r²SCAN predicts that BaSn2O3 (C2) has a n(Ba 5p) per atom summed over filled states of 5.9, a mean energy of the filled barium 5p states measured from the valence band edge of -11.81 eV, a n(Sn 5s) per atom summed over filled states of 1.4, a mean energy of the filled tin 5s states measured from the valence band edge of -4.67 eV, a n(Sn 5p) per atom summed over filled states of 1.4 and a mean energy of the filled tin 5p states measured from the valence band edge of -2.70 eV.

r²SCAN predicts that Sr3Rh2Ga4 (C2/m) has a C_abs/V of a small sphere in water (400–700 nm) of 23 μm²/μm³ and a C_abs/V of a small sphere in water (700–1350 nm) of 6.1 μm²/μm³.

r²SCAN predicts that the 237Np Mössbauer spectrum of Rb2CdNpO6 (Fm-3m) has a Np isomer shift relative to NpAl2 of -87 mm/s and a Np quadrupole interaction eQV_zz of 0.00 mm/s.

r2SCAN+rVV10 gives Cs3Sc2US6 (C2/m) a d_NN(Sc–S) of 2.64 angstrom, a d_NN(U–S) of 2.79 angstrom and a d_NN(Cs–S) of 3.37 angstrom.

r²SCAN gives anhydrite II (CaSO4) a C44 of 41.1 GPa, a C55 of 10.1 GPa and a C66 of 31.5 GPa.

r²SCAN gives Ba2Zn4In3Ga (P-4m2) an unscreened Drude plasma frequency ħω_p of 5.23 eV, an unscreened plasma energy (minimum over polarisation directions) of 4.56 eV, a lowest plasmon frequency of 10.57 eV, a localized surface plasmon resonance quality factor −ε_1/ε_2 at 633 nm of 0.25, a solar absorptance of an opaque sample of 38 % and a luminous transmittance T_lum for a 10 nm thin film of 28 %.

r²SCAN gives ZrNb2Ru3 (P4/mmm) a formation energy from the elements of -0.4 eV per atom.

r²SCAN predicts that Ta2NbMoB4 (Amm2) has a calculated E_gap with SO coupling of 0.00 eV.

r2SCAN+rVV10 shifted to the HSE06 gap gives FeH3C4PO4 (Cc) a photon energy hν at the 1 per micron onset of direct absorption of 4.87 eV, a calculated energy difference ΔE (absorption onset minus band gap) of 0.05 eV, a photon energy hν at the 10 per micron onset of direct absorption of 5.14 eV, an α at 589 nm (direct transitions only) of 0.00 per μm and a limiting efficiency of a 0.5-micrometre-thick solar cell based on the direct absorption spectrum of 0.0 %.

r²SCAN gives K3ScIn2O6 (C2/m) a hole mass 3° off the a-axis of 2.0 m_0, an effective hole mass parallel to b of 2.4 m_0 and an effective hole mass along a direction tilted 3° from the normal to the a–b plane of 12 m_0.

r²SCAN predicts that Ag2AsS2 (Pc) has a mean energy of the filled sulfur 3p states measured from the valence band edge of -3.83 eV.

r2SCAN+U gives PaPu2F12 (C2/m) a density of states at the Fermi level of 0.61 per eV per atom.

r²SCAN gives LaYAg3 (Cmcm) a mean atoms-in-molecules (AIM) basin volume for La of 23.8 Å^3, a mean atoms-in-molecules (AIM) basin volume for Y of 18.4 Å^3 and a mean atoms-in-molecules (AIM) basin volume for Ag of 27.3 Å^3.

r²SCAN gives V2Rh5Ir (Amm2) a C11 of 557 GPa, a C12 of 171 GPa, a C13 of 171 GPa, a C22 of 513 GPa, a C23 of 175 GPa and a C33 of 513 GPa.

r²SCAN gives CaMgAu6 (Pmm2) a shortest Au–Au distance of 2.83 angstrom, a d_NN(Mg–Au) of 2.90 angstrom and a d_NN(Ca–Au) of 2.96 angstrom.

r²SCAN predicts that La3NpO7 (P-1) has an absolute local spin moment on Np including SOC of 1.62 Bohr magnetons and a net spin moment with SOC of 1.86 μB per formula unit.